- Ta2AsP (Cm): r2SCAN mean nearest-neighbour (NN) distance of tantalum for a coordination number of 6 2.576 Å
- TaNbN2 (Pmma), 1 + 1 superlattice: r2SCAN mean nearest-neighbour (NN) distance of tantalum for a coordination number of 6 2.209 Å